Calculated properties

Within r²SCAN, LaN2 (C2/c) is found to have a daylight through a 10 nm film of 75 %.
CoFeF5 (Immm) was studied in r2SCAN+U, where its Neel temperature equals 132 K, its magnon bandwidth equals 40 meV, its fastest magnon speed equals 13 km/s and its slowest magnon speed equals 2.1 km/s.
Within r2SCAN + SOC, free carriers (electrons) in Bi2Sn3Se6 (R-3m) (remark: The undoped crystal's own electrons and holes change the coefficient by 10 μV/K or more up to 10²⁰ per cm³ at 300 K, up to 10²⁰ at 600 K and up to 10²⁰ at 900 K, and the second set's often at heavier doping and lower temperature too. Those values, of which some even have their sign reversed, hang on the overlap, and on giving electrons and holes the same relaxation time. r2SCAN can close a real gap. HSE06 gives these bands a gap of 0.06 eV) is found to have a highest power factor over relaxation time (300 K) of 7.5 ×10¹⁰ W/(m K² s), a highest power factor over relaxation time (600 K) of 20 ×10¹⁰ W/(m K² s) and a highest power factor over relaxation time (900 K) of 27 ×10¹⁰ W/(m K² s).
Sr4CaAu2O8 (I4/mmm) was studied in r²SCAN, where its field gradient Vzz (Au) equals 18.5 ×10²¹ V/m², its field gradient's asymmetry (Au) equals 0.00, its quadrupole coupling size (Au) equals 244 MHz and its highest NQR line (Au) equals 122 MHz.